{"formula": "Si-doped GaAs (F-43m, 8.1×10²⁰ cm⁻³, 3.7% of Ga sites substituted)", "case": "periodic array of neutral dopants, at the undoped r2SCAN lattice, no spin-orbit coupling", "xc": "TASK on r2SCAN geometries", "remark": "the same calculation in HSE06 missed its lab check", "computed change in the band gap on doping (between the host-like band edges) [eV]": -0.103}
{"formula": "ZnO (space group P63mc) doped with 2.6×10²¹ cm⁻³ Sr (6.25% of the Zn sublattice)", "case": "periodic array of neutral dopants, at the undoped r2SCAN lattice, no spin-orbit coupling", "xc": "TASK on r2SCAN geometries", "remark": "the same calculation in HSE06 missed its lab check", "computed change in the band gap on doping (between the host-like band edges) [eV]": 0.100}
{"formula": "SnO2 (space group P42/mnm) with 1.04% of the O atoms replaced by Cl (5.7×10²⁰ cm⁻³)", "case": "periodic array of neutral dopants, at the undoped r2SCAN lattice, site symmetry mm2, no spin-orbit coupling", "xc": "TASK on r2SCAN geometries", "remark": "the same calculation in HSE06 missed its lab check; another form is close in energy, and other methods may prefer it", "computed change in the band gap on doping (between the host-like band edges) [eV]": -0.018}
{"formula": "SiGe (F-43m) with 6.25% of the Si atoms replaced by In (1.5×10²¹ cm⁻³)", "case": "ordered alloy, periodic array of neutral dopants, at the undoped r2SCAN lattice, no spin-orbit coupling", "xc": "LAK on r2SCAN geometries", "remark": "the same calculation in HSE06 missed its lab check", "computed change in the band gap on doping (between the host-like band edges) [eV]": -0.199}
{"formula": "Nb-doped 2H-WSe2 (P63/mmc) with 3.12% of W sites substituted (5.0×10²⁰ cm⁻³)", "case": "bulk layered crystal, periodic array of neutral dopants, at the undoped r2SCAN+rVV10 lattice, no spin-orbit coupling", "xc": "r2SCAN on r2SCAN+rVV10 geometries", "remark": "the same calculation in HSE06 missed its lab check", "computed change in the band gap on doping (between the host-like band edges) [eV]": -0.029}
{"formula": "Sn-doped SiGe (F-43m, 8.7×10²⁰ cm⁻³, 3.7% of Ge sites substituted)", "case": "ordered alloy, periodic array of neutral dopants, at the undoped r2SCAN lattice, no spin-orbit coupling", "xc": "r²SCAN", "remark": "the same calculation in HSE06 missed its lab check", "computed change in the band gap on doping (between the host-like band edges) [eV]": -0.033}
{"formula": "Sn-doped InAs (F-43m, 5.6×10²⁰ cm⁻³, 3.12% of In sites substituted)", "case": "periodic array of neutral dopants, at the undoped r2SCAN+rVV10 lattice, no spin-orbit coupling", "xc": "TASK on r2SCAN geometries", "remark": "the same calculation in HSE06 missed its lab check", "computed change in the band gap on doping (between the host-like band edges) [eV]": -0.081}
{"formula": "Ge (Fd-3m) substitutionally doped with 1.4×10²¹ cm⁻³ P (3.12 at.%)", "case": "periodic array of neutral dopants, at the undoped r2SCAN lattice, no spin-orbit coupling, conduction band edge taken at L", "xc": "TASK on r2SCAN geometries", "remark": "the same calculation in HSE06 missed its lab check; the band edge that is followed isn't the host's outermost in this method", "computed change in the band gap on doping (between the host-like band edges) [eV]": -0.047}
{"formula": "β-Ga2O3 (C2/m) with Cl on 5.56% of the O sites (3.2×10²¹ cm⁻³)", "case": "periodic array of neutral dopants, site beside 3 Ga (1 of them tetrahedral), at the undoped r2SCAN lattice, no spin-orbit coupling", "xc": "r²SCAN", "remark": "the same calculation in HSE06 missed its lab check", "computed change in the band gap on doping (between the host-like band edges) [eV]": -0.024}
{"formula": "InP (F-43m) with 6.25% of the P atoms replaced by S (1.2×10²¹ cm⁻³)", "case": "periodic array of neutral dopants, at the undoped r2SCAN+rVV10 lattice, no spin-orbit coupling", "xc": "HSE06 on r2SCAN geometries", "remark": "this method missed its lab check", "computed change in the band gap on doping (between the host-like band edges) [eV]": -0.103}
{"formula": "Bi-doped SiGe (F-43m, 2.2×10²⁰ cm⁻³, 0.926% of Si sites substituted)", "case": "ordered alloy, periodic array of neutral dopants, at the undoped r2SCAN lattice, no spin-orbit coupling", "xc": "TASK on r2SCAN geometries", "remark": "the same calculation in HSE06 missed its lab check", "computed change in the band gap on doping (between the host-like band edges) [eV]": -0.027}
{"formula": "Cd-doped GaAs (F-43m, 6.9×10²⁰ cm⁻³, 3.12% of Ga sites substituted)", "case": "periodic array of neutral dopants, at the undoped r2SCAN lattice, no spin-orbit coupling", "xc": "HSE06 on r2SCAN geometries", "remark": "this method missed its lab check", "computed change in the band gap on doping (between the host-like band edges) [eV]": -0.071}
{"formula": "heavily aluminum-doped Si3Ge (P-4m2) with 4.17% silicon-site substitution (1.5×10²¹ cm⁻³)", "case": "ordered alloy, periodic array of neutral dopants, site beside 2 Si and 2 Ge, at the undoped r2SCAN lattice, site symmetry mm2, no spin-orbit coupling", "xc": "LAK on r2SCAN geometries", "remark": "the same calculation in HSE06 missed its lab check; another form is close in energy, and other methods may prefer it", "computed change in the band gap on doping (between the host-like band edges) [eV]": -0.100}
{"formula": "Ge (Fd-3m) with Sn on 1.85% of the Ge sites (8.1×10²⁰ cm⁻³)", "case": "periodic array of neutral dopants, at the undoped r2SCAN lattice, no spin-orbit coupling, conduction band edge taken at L", "xc": "LAK on r2SCAN geometries", "remark": "the same calculation in HSE06 missed its lab check", "computed change in the band gap on doping (between the host-like band edges) [eV]": -0.010}
{"formula": "SnO2 (space group P42/mnm) with 3.12% of the Sn atoms replaced by Si (8.6×10²⁰ cm⁻³)", "case": "periodic array of neutral dopants, at the undoped r2SCAN lattice, no spin-orbit coupling", "xc": "LAK on r2SCAN geometries", "remark": "the same calculation in HSE06 missed its lab check", "computed change in the band gap on doping (between the host-like band edges) [eV]": -0.174}
{"formula": "In-doped SiGe (F-43m, 3.7×10²⁰ cm⁻³, 1.56% of Ge sites substituted)", "case": "ordered alloy, periodic array of neutral dopants, at the undoped r2SCAN lattice, no spin-orbit coupling", "xc": "r²SCAN", "remark": "the same calculation in HSE06 missed its lab check", "computed change in the band gap on doping (between the host-like band edges) [eV]": -0.079}
{"formula": "diamond-structure Si (Fd-3m) in which Sb replaces 1.56% of the atoms (N_Sb = 7.7×10²⁰ cm⁻³)", "case": "periodic array of neutral dopants, at the undoped r2SCAN lattice, no spin-orbit coupling", "xc": "TASK on r2SCAN geometries", "remark": "the same calculation in HSE06 missed its lab check", "computed change in the band gap on doping (between the host-like band edges) [eV]": -0.032}
{"formula": "heavily gallium-doped Si3Ge (P-4m2) with 12.5% germanium-site substitution (1.5×10²¹ cm⁻³)", "case": "ordered alloy, periodic array of neutral dopants, at the undoped r2SCAN lattice, no spin-orbit coupling", "xc": "HSE06 on r2SCAN geometries", "remark": "this method missed its lab check", "computed change in the band gap on doping (between the host-like band edges) [eV]": -0.090}
{"formula": "SnO2 (space group P42/mnm) with 3.12% of the Sn atoms replaced by Ce (8.6×10²⁰ cm⁻³)", "case": "periodic array of neutral dopants, at the undoped r2SCAN lattice, no spin-orbit coupling", "xc": "LAK on r2SCAN geometries", "remark": "the same calculation in HSE06 missed its lab check", "computed change in the band gap on doping (between the host-like band edges) [eV]": 0.188}
{"formula": "InAs (F-43m) with B on 3.12% of the In sites (5.6×10²⁰ cm⁻³)", "case": "periodic array of neutral dopants, at the undoped r2SCAN+rVV10 lattice, no spin-orbit coupling", "xc": "TASK on r2SCAN geometries", "remark": "the same calculation in HSE06 missed its lab check", "computed change in the band gap on doping (between the host-like band edges) [eV]": -0.151}
{"formula": "As-doped 2H-MoTe2 (P63/mmc) with 2.08% of Te sites substituted (5.4×10²⁰ cm⁻³)", "case": "bulk layered crystal, periodic array of neutral dopants, at the undoped r2SCAN+rVV10 lattice, no spin-orbit coupling", "xc": "LAK on r2SCAN+rVV10 geometries", "remark": "the same calculation in HSE06 missed its lab check", "computed change in the band gap on doping (between the host-like band edges) [eV]": -0.103}
{"formula": "ZnO (space group P63mc) doped with 2.6×10²¹ cm⁻³ Sb (6.25% of the Zn sublattice)", "case": "periodic array of neutral dopants, at the undoped r2SCAN lattice, site symmetry 1, no spin-orbit coupling", "xc": "r²SCAN", "remark": "the same calculation in HSE06 missed its lab check; another form is close in energy, and other methods may prefer it", "computed change in the band gap on doping (between the host-like band edges) [eV]": 0.691}
{"formula": "Si (Fd-3m) with In on 3.12% of the Si sites (1.5×10²¹ cm⁻³)", "case": "periodic array of neutral dopants, at the undoped r2SCAN lattice, no spin-orbit coupling", "xc": "r²SCAN", "remark": "the same calculation in HSE06 missed its lab check", "computed change in the band gap on doping (between the host-like band edges) [eV]": -0.198}
{"formula": "3C-SiC (F-43m) with Ga on 0.926% of the Si sites (4.5×10²⁰ cm⁻³)", "case": "periodic array of neutral dopants, at the undoped r2SCAN lattice, no spin-orbit coupling", "xc": "LAK on r2SCAN geometries", "remark": "the same calculation in HSE06 missed its lab check", "computed change in the band gap on doping (between the host-like band edges) [eV]": -0.047}
{"formula": "β-Ga2O3 (C2/m) containing W_Ga defects at 9.5×10²⁰ cm⁻³ (2.5% of all Ga sites)", "case": "periodic array of neutral dopants, site beside 6 O, at the undoped r2SCAN lattice, no spin-orbit coupling", "xc": "r²SCAN", "remark": "the same calculation in HSE06 missed its lab check; dopant states pin the Fermi level, so the carrier count is an estimate", "computed change in the band gap on doping (between the host-like band edges) [eV]": 0.108}
{"formula": "Te-doped GaAs (F-43m, 8.1×10²⁰ cm⁻³, 3.7% of As sites substituted)", "case": "periodic array of neutral dopants, at the undoped r2SCAN lattice, no spin-orbit coupling", "xc": "TASK on r2SCAN geometries", "remark": "the same calculation in HSE06 missed its lab check", "computed change in the band gap on doping (between the host-like band edges) [eV]": 0.026}
{"formula": "In-doped SiGe (F-43m, 8.7×10²⁰ cm⁻³, 3.7% of Si sites substituted)", "case": "ordered alloy, periodic array of neutral dopants, at the undoped r2SCAN lattice, no spin-orbit coupling", "xc": "TASK on r2SCAN geometries", "remark": "the same calculation in HSE06 missed its lab check", "computed change in the band gap on doping (between the host-like band edges) [eV]": -0.201}
{"formula": "Al-doped SiGe (F-43m, 3.7×10²⁰ cm⁻³, 1.56% of Si sites substituted)", "case": "ordered alloy, periodic array of neutral dopants, at the undoped r2SCAN lattice, no spin-orbit coupling", "xc": "TASK on r2SCAN geometries", "remark": "the same calculation in HSE06 missed its lab check", "computed change in the band gap on doping (between the host-like band edges) [eV]": -0.036}
{"formula": "InP (F-43m) with C on 3.7% of the P sites (7.3×10²⁰ cm⁻³)", "case": "periodic array of neutral dopants, at the undoped r2SCAN+rVV10 lattice, no spin-orbit coupling", "xc": "HSE06 on r2SCAN geometries", "remark": "this method missed its lab check", "computed change in the band gap on doping (between the host-like band edges) [eV]": -0.162}
{"formula": "ZnO (space group P63mc) doped with 2.6×10²¹ cm⁻³ Mg (6.25% of the Zn sublattice)", "case": "periodic array of neutral dopants, at the undoped r2SCAN lattice, no spin-orbit coupling", "xc": "r²SCAN", "remark": "the same calculation in HSE06 missed its lab check", "computed change in the band gap on doping (between the host-like band edges) [eV]": 0.139}
{"formula": "Ge-doped GaAs (F-43m, 6.9×10²⁰ cm⁻³, 3.12% of As sites substituted)", "case": "periodic array of neutral dopants, at the undoped r2SCAN lattice, no spin-orbit coupling", "xc": "LAK on r2SCAN geometries", "remark": "the same calculation in HSE06 missed its lab check", "computed change in the band gap on doping (between the host-like band edges) [eV]": -0.066}
{"formula": "2H-WS2 (P63/mmc) with As on 2.08% of the S sites (7.7×10²⁰ cm⁻³)", "case": "bulk layered crystal, periodic array of neutral dopants, at the undoped r2SCAN+rVV10 lattice, no spin-orbit coupling", "xc": "r2SCAN on r2SCAN+rVV10 geometries", "remark": "the same calculation in HSE06 missed its lab check", "computed change in the band gap on doping (between the host-like band edges) [eV]": -0.058}